First-principles data

DFT-PBEsol run on AlGa5AsSb5 in #25, neutral Ga-on-Sb antisite (site 5 of 5), 24-atom simulation cell, with respect to the elemental phases (remark: doubtful) finished: formation energy E_f = 1.01 eV
DFT (r2SCAN) run on Nb2MoSi6 in C222, neutral Mo vacancy, 36-atom cell, from the pure elements finished: formation energy E_f = 3.71 eV
PET-OMat-S+D3(BJ) (machine-learned potential) run on In4Se3S in #156, neutral Se vacancy defect (site 2 of 3), 32-atom simulation cell, with respect to the elemental phases finished: formation energy E_f = 2.30 eV
vdW-DF-cx run on MoW2S4Se2 in #156, neutral Se vacancy defect (site 1 of 2), 36-atom simulation cell, with respect to the elemental phases (remark: doubtful: it includes the strain energy of another functional's geometry) finished: formation energy E_f = 2.63 eV
PET-OMat-S (machine-learned potential) run on Y2Sc3N5 in C2/m, neutral N vacancy (next to 2 Sc and 4 Y), 30-atom cell, from the pure elements finished: formation energy E_f = 3.30 eV
r²SCAN+SOC run on Nb3TaAsP3 in #25, neutral Ta-on-Nb antisite (next to 2 As and 4 P), 32-atom simulation cell, with respect to the elemental phases (remark: doubtful: it includes the strain energy of another functional's geometry) finished: formation energy E_f = 0.23 eV
DFT-PBEsol run on AlScN2 in #166, neutral Al-on-Sc antisite, 28-atom simulation cell, with respect to the elemental phases finished: formation energy E_f = 1.49 eV
MACE-MPA-0 (machine-learned potential) run on Al3In3As5Sb in #8, neutral Al vacancy defect (site 2 of 3), 36-atom simulation cell, with respect to the elemental phases finished: formation energy E_f = 1.86 eV